| formula | system | functional | remark | result |
|---|---|---|---|---|
| polar o-phase (Pca21) HfO2 (011) film with 8 layers of metal ions and vacuum on both sides | polar axis [001], HF-covered surfaces (1 HF/37 Å² each) | PBEsol on r2SCAN+rVV10 geometries | not checked against measurements; includes the effect of the field from its faces' net charge; it may have no barrier to the lower form; only metastable | surface excess energy per unit area relative to the parent crystal and gaseous HF at 0 K, averaged over both sides 0.701 J/m²; relative energy (references: bulk monoclinic P21/c and free HF, 0 K) 263.1 meV per cation |
| isolated slab with 8 metal-atom layers built from bulk P42/nmc ZrO2 in the (001) orientation | Miller indices refer to a 3.6 × 3.6 × 5.2 Å cell, 2 O per 26 Å² cell on each surface replaced by 2 F each | r2SCAN+rVV10 | not checked against measurements; the film left that phase as it relaxed, and what it became depends on the search | surface excess energy per unit area, averaged over the top and bottom surfaces and referenced to the crystal and free HF and H2O at 0 K -1.253 J/m²; energy above the monoclinic bulk (space group P21/c), with HF and H2O referenced to the free molecules at 0 K -191.7 meV per cation; ΔE per O → 2 F exchange vs. the bare slab (HF in, H2O out, negative if favorable) -2.342 eV; absolute value of the vacuum-level discontinuity across the film 0.01 eV |
| a free-standing (101) film of 8 cation layers cut from polar orthorhombic (Pca21) Hf0.5Zr0.5O2 | polar axis c, Hf and Zr in alternate planes, at -1.5% biaxial strain, bare, faces named by its polarization as cut | HSE06 on r2SCAN+rVV10 geometries | not checked against measurements; the film left that phase as it relaxed, and what it became depends on the search | surface excess energy per unit area, averaged over both sides and referenced to the equally strained crystal 1.773 J/m²; energy with respect to strain-free monoclinic bulk (P21/c) 579.2 meV per cation; E_vac(P+ face) − E_vac(P− face) 0.20 eV |